First-principles data

Si_Ge (3-fold site) in La3Co2Ge4 (C2/m) (on 1 of 12 sublattice sites) was studied in PET-OMat-S (machine-learned potential), where its substitution energy equals -0.1 eV.
P_N in Sr2RhPtN (P4/mmm) (on 1 of 6 sublattice sites) was studied in GAM (remark: doubtful: it includes the strain energy of another functional's geometry), where its substitution energy equals 0.2 eV.
Within DFT-LDA, Sn_Cu in Cu2SiS3 (Cmc2_1) (on 1 of 12 sublattice sites) (remark: doubtful: it includes the strain energy of another functional's geometry) is found to have a substitution energy of 2.2 eV.
Within DFT (PBEsol), Se_Te in Co2PtTe4 (I4_1/amd) (on 1 of 16 sublattice sites) is found to have a substitution energy of 0.0 eV.
Au_Pd in MgPtPd2 (P4/mmm) (on 1 of 16 sublattice sites) was studied in r2SCAN+rVV10+SOC (remark: doubtful: it includes the strain energy of another functional's geometry), where its substitution energy equals 0.0 eV.
Ge_As (site 3 of 3) in Ba2Au3CuAs4 (C222) (on 1 of 12 sublattice sites) was studied in PET-MAD-S 1.6 (machine-learned potential), where its substitution energy equals 0.4 eV.
In_Mg in MgTaPd6 (P4/mmm) (on 1 of 4 sublattice sites) was studied in MACE-MPA-0 (machine-learned potential), where its substitution energy equals 0.2 eV.
Within DFT (PBEsol), Yb_Sc in LiScAuAl (F-43m) (on 1 of 8 sublattice sites) (remark: doubtful) is found to have a substitution energy of 0.6 eV.
Within r2SCAN meta-GGA, Nb substituting for Hf in HfSb (P213) (1 in 16) is found to have a substitution energy of 0.7 eV.
Within r2SCAN meta-GGA, Cu_Zn in MnZnGa2 (P4/mmm) (on 1 of 8 sublattice sites) is found to have a substitution energy of -0.2 eV.
Within DFT (PBEsol), Ru_Rh in Mg2RhAl3 (R-3m) (on 1 of 4 sublattice sites) is found to have a substitution energy of 0.6 eV.
As_Ir in B2 IrAl (Pm-3m) (on 1 of 16 sublattice sites) was studied in HSE06 hybrid DFT, where its substitution energy equals 4.3 eV.